First-principles data

We ran DD-RSH-CAM on the phosphorus interstitial in beta-yttrium fluoride and found that its d_min(P–Y), q = -4 is 2.71 angstrom and its d_min(P–Y), q = -5 is 2.67 angstrom.